First-principles data

With DFT-PBE, we obtain for Pb substituting for In (PbIn) in ordered In$_{0.25}$Ga$_{0.5}$Al$_{0.25}$Sb (Pm) (1 in 4) a lattice parameter a of 7.352 Å, a unit-cell parameter b of 4.477 Å, a lattice parameter c of 7.781 Å, a mean distance between the dopant and its 4 nearest neighbours of 2.960 Å and a lattice volume change on a per-atom basis of 1.088 %.
Calculations on the (110) surface plane of TaC (F-43m) (10.2 Å film) with DFT (r2SCAN) yield a density of states within about 0.2 eV of the Fermi energy of 0.351 states/eV per atom.
With HSE06@PBE, we obtain for wurtzite ZnS (P6$_3$mc) a theoretical band-gap energy of 3.5 eV. Experimentally, it has a band gap of 3.91 eV (2H, 2 K, gap at Gamma).
Calculations on As substituting for O (site 1 of 2) in Mg2ZnO3 (Immm) (16.7% As) with DFT-PBE yield a lattice parameter a of 3.656 Å, a unit-cell parameter b of 3.983 Å, a lattice parameter c of 10.70 Å, a mean distance between the dopant and its 6 nearest neighbours of 2.767 Å and a lattice volume change on a per-atom basis of 32.43 %.
Calculations on the (100) surface plane of ε-InAu$_3$ (4.7 Å film) with DFT (r2SCAN) yield a density of states within about 0.2 eV of the Fermi energy of 0.326 states/eV per atom.
With PW91, we obtain for KIn3 (Fm-3m) (remark: doubtful) a density of states within about 0.4 eV of the Fermi energy of 0.317 states/eV per atom.
With DFT-PBEsol, we obtain for P substituting for Si (PSi) in ordered Ge$_{0.8}$Si$_{0.2}$ (R-3m) (1 in 14) (remark: doubtful) a ΔE$_{sub}$ of 0.4 eV.
With DFT-PBE, we obtain for the (11-20) surface plane of Mo$_6$W (R-3) (11.7 Å film) a density of states within about 0.2 eV of the Fermi energy of 0.717 states/eV per atom.